Simulation summary

the aqueous cleavage of the Si-N bond of Si(NH2)F2-NH2 (a cluster model of silicon nitride) by HF with H3O⁺, 3 further explicit waters, etchant at 1 mol/L, its parts already together, associative path
functional: ωB97M-V/SMD//B3LYP-D4
remark: this method missed its lab check; ωB97M-V's Si-N barriers are far below those from measured etch rates
effective activation Gibbs energy at 25 °C (maximum rise above the lowest preceding minimum, reactants included): 76.2 kJ/mol
log₁₀(k_TST/s⁻¹) per bond (25 °C, [preassociated etchant] = 1 M): -0.5

aqueous oxidation of the Si-Sb bond of SiH2(OH)-SbH2 (a cluster model of antimony-doped silicon) by peracetic acid, microsolvated by 3 additional H2O, c(etchant) = 1 mol/L, oxidation in multiple steps
functional: ωB97M-V/C-PCM//B3LYP-D4
remark: this method missed its lab check; B3LYP-D4 and ωB97M-V disagree, so the saddle may be misplaced
effective activation Gibbs energy at 25 °C (maximum rise above the lowest preceding minimum, reactants included): 101.9 kJ/mol
log10 of the per-bond transition state theory rate in s⁻¹ at 25 °C in 1 M etchant: -5.1

aqueous reaction in which the HO2⁻ anion oxidizes the silicon–germanium bond of the SiGe model cluster Si(OH)3-GeH3, microsolvated by 3 additional H2O, c(etchant) = 1 mol/L, oxidation in multiple steps
functional: ωB97M-V/SMD//B3LYP-D4
remark: this method missed its lab check; ωB97M-V's barriers for Ge and SiGe are far above those from measured etch rates
effective activation Gibbs energy at 25 °C (maximum rise above the lowest preceding minimum, reactants included): 39.3 kJ/mol
log10 of the per-bond transition state theory rate in s⁻¹ at 25 °C in 1 M etchant: 5.9
log10 k_Eyring (second order, per bond, k in L mol⁻¹ s⁻¹, dilute limit, 25 °C): 9.2

cleavage of the Ge–H bond in GeH3-H by aqueous HF, 3 added explicit waters, c(etchant) = 1 mol/L, associative path instead of the lowest path located
functional: ωB97M-V/C-PCM//B3LYP-D4
remark: this method missed its lab check; ωB97M-V's barriers for Ge and SiGe are far above those from measured etch rates
effective activation Gibbs energy at 25 °C (maximum rise above the lowest preceding minimum, reactants included): 170.7 kJ/mol

aqueous cleavage of the Si-Si bond of Si(BH3⁻)(SiH3)(OH)-SiH3 (a cluster model of silicon with boron) by F⁻, with 3 extra water molecules treated explicitly, 1 mol L⁻¹ etchant, direct pathway involving no adduct
functional: ωB97M-V/SMD//B3LYP-D4
remark: this method missed its lab check; continuum solvation is poor at so high a charge
effective activation Gibbs energy at 25 °C (maximum rise above the lowest preceding minimum, reactants included): 78.4 kJ/mol
log10 of the per-bond transition state theory rate in s⁻¹ at 25 °C in 1 M etchant: -0.9
log10 k_Eyring (second order, per bond, k in L mol⁻¹ s⁻¹, dilute limit, 25 °C): -0.9

aqueous-phase reaction of OH⁻ with Si(OH)3-SiH3 (Si cluster model) that breaks the Si-Si bond, 1 M etchant, 6 more waters treated explicitly, associative channel
functional: LC-ωPBE-D3(BJ)/SMD//B3LYP-D4
remark: this method missed its lab check
effective activation Gibbs energy at 25 °C (maximum rise above the lowest preceding minimum, reactants included): 57.8 kJ/mol
log10 of the per-bond transition state theory rate in s⁻¹ at 25 °C in 1 M etchant: 2.7

the aqueous cleavage of the Si-O bond of Si(CH3)(OH)2-OSiH3 (a cluster model of a low-k organosilicate) by water (helped by H3PO4), 3 further explicit waters, etchant at 1 mol/L, associative path
functional: ωB97M-V/SMD//B3LYP-D4
remark: this method missed its lab check
effective activation Gibbs energy at 25 °C (maximum rise above the lowest preceding minimum, reactants included): 94.3 kJ/mol
log10 of the per-bond transition state theory rate in s⁻¹ at 25 °C in 1 M etchant: -3.7
log10 k_Eyring (second order, per bond, k in L mol⁻¹ s⁻¹, dilute limit, 25 °C): -3.7

hydrolytic cleavage of the silicon–nitrogen bond of the SiCN model compound Si(CH3)2(NH2)-NHSiH3 facilitated by aqueous H3PO4, 1 M etchant, 3 more waters treated explicitly, associative channel
functional: ωB97M-V/C-PCM//B3LYP-D4
remark: this method missed its lab check; ωB97M-V's Si-N barriers are far below those from measured etch rates
effective activation Gibbs energy at 25 °C (maximum rise above the lowest preceding minimum, reactants included): 49.7 kJ/mol
log10 of the per-bond transition state theory rate in s⁻¹ at 25 °C in 1 M etchant: 4.1